Formula; System; Functional; Remark; Result
unsupported 6-cation-layer (100) slab cleaved from ferroelectric o-Hf0.5Zr0.5O2 (Pca21); polar direction c, Hf and Zr on alternate planes, 1×2 cell, adsorbate-free, 1 Mg on the Hf sublattice with 1 O vacancy per 51 Å² cell, dopants in the innermost layers; LDA on r2SCAN+rVV10 geometries; "not checked against measurements; the doped film is only metastable; includes a rearrangement of a face; its sign can depend on which middle layer the dopants took"; change on doping in the vacuum-level step (face with the higher vacuum level before doping minus face with the lower vacuum level before doping) -0.22 eV
unsupported 6-cation-layer (111) slab cleaved from ferroelectric o-ZrO2 (Pca21); P ∥ c, 1×2 lateral cell, 2 OH⁻ on the positive end and 2 H⁺ on the negative end, 1 Zr replaced by Si per 92 Å² cell, dopants in the central layers; r2SCAN+rVV10; "not checked against measurements; sensitive to the arrangement of H; its sign can depend on which middle layer the dopants took"; change on doping in the vacuum-level step (polarization's positive face minus polarization's negative face) -0.40 eV
unsupported 6-cation-layer (111) slab cleaved from ferroelectric o-ZrO2 (Pca21); polar axis c, 1 OH⁻ on the positive face and 1 H⁺ on the negative face, with 2 La for Zr and 1 O vacancy per 46 Å² cell, dopants in the middle layers; r2SCAN+rVV10; "not checked against measurements; the doped film is only metastable; sensitive to the arrangement of H; its sign can depend on which middle layer the dopants took"; change on doping in the vacuum-level step (polarization's positive face minus polarization's negative face) 0.31 eV
unsupported 6-cation-layer (001) slab cleaved from ferroelectric o-ZrO2 (Pca21); polar axis ∥ c, per 1×2 cell of 53 Å²: 2 OH⁻ on the positive face, 2 H⁺ on the negative face, 1 Ca-for-Zr substitutions, 1 O vacancy, with Ca in the surface cation layer at the negative end of the polarization; LDA on r2SCAN+rVV10 geometries; "not checked against measurements; includes a lasting rearrangement of the host; sensitive to the arrangement of H"; change on doping in the vacuum-level step (polarization's positive face minus polarization's negative face) -0.89 eV
unsupported 6-cation-layer (001) slab cleaved from ferroelectric o-HfO2 (Pca21); polar axis c, 1×2 cell, with 2 × (OH⁻ added on the positive face and H⁺ added on the negative face), doped with 2 N for O and 1 O vacancy per 52 Å² cell, dopants in the middle layers; r2SCAN on r2SCAN+rVV10 geometries; "not checked against measurements; the doped film is only metastable; includes a rearrangement of a face; sensitive to the arrangement of H; its sign can depend on which middle layer the dopants took"; change on doping in the vacuum-level step (polarization's positive face minus polarization's negative face) -0.32 eV
unsupported 6-cation-layer Hf0.5Zr0.5O2 (101) slab cleaved from the tetragonal P42/nmc phase; indexed on a 3.6 × 3.6 × 5.2 Å cell, Hf and Zr in alternate planes, with 2 H2O taken up on each face, doped with 2 Y for Hf and 1 O vacancy per 45 Å² cell, dopants in the middle layers; PBEsol on r2SCAN+rVV10 geometries; "not checked against measurements; sensitive to the arrangement of H; its sign can depend on which middle layer the dopants took"; change on doping in the vacuum-level step (face with the higher vacuum level before doping minus face with the lower vacuum level before doping) 0.23 eV